Crystal; Space group; Method; Distance to the next valence band [eV]
C₄H₇LiO₆; #14; r2SCAN+rVV10; 0.00
Cs₂Rb₃ReO₆; #12; r2SCAN; 0.01
BiCu₂AlS₄; #121; r2SCAN; 0.05
K2SrSnTe4; I-42m; r2SCAN+rVV10; 0.06
La2(C4O4)(SO4)2·4H2O; P21/c; r2SCAN+rVV10; 0.00
VAsO₄; #52; r2SCAN; 0.00
Tb₂O₃; #164; r2SCAN; 0.37
Na₆GaP₃; #2; r2SCAN; 0.00
Ba₂SrAl₂P₄; #12; r2SCAN+rVV10; 0.25
KAlWO₅; #15; r2SCAN; 0.02
BaSnS₃; #63; r2SCAN+rVV10; 0.26
Li₂Sr₃Zn₂P₄; #164; r2SCAN; 0.00
SnBr₂; #62; r2SCAN+rVV10; 0.00
K2BaCeO4; P2/m; r2SCAN; 0.13
Ca2Ta2O7; Cmc21; r2SCAN; 0.00
KZn₄(PO₄)₃; #56; r2SCAN; 0.00
Fr₃RbTe₂; #115; r2SCAN+rVV10; 0.01
Cs₂CaZnF₆; #164; r2SCAN; 0.00
Ca4PbPo5; I4/mmm; r2SCAN+rVV10; 0.52
UO₂Cl₂·H₂O; #11; r2SCAN+rVV10; 0.00
Ba₄In₂Te₂Se₅; #127; r2SCAN+rVV10; 0.00
Sr₂ZnBiN; #11; r2SCAN+rVV10; 0.57
NaAlSe₂; #140; r2SCAN; 0.55
C₃S₈; #2; r2SCAN+rVV10; 0.13
CaTaSbO₆; #163; r2SCAN; 0.00
US2O9; P-1; r2SCAN; 0.08
La₂ZnSnS₅; #36; r2SCAN; 0.24
HoAl3Cl12; P3112; r2SCAN+rVV10; 0.00
HoErY₂N₄; #10; r2SCAN; 0.00
TlNbOCl4; Pbca; r2SCAN+rVV10; 0.00
NiP₂O₇; #148; r2SCAN+U; 0.00
C8H8N6O3; P-1; r2SCAN+rVV10; 0.19